DFT results

When trigonal LiKSiF6 [P312] is calculated with HSE, the theoretical band gap is 9.73 eV.